- FrLiHgSe2 (I-4m2), (100) surface, 8.8 Å film: HSE03 E_vac − E_CBM 3.28 eV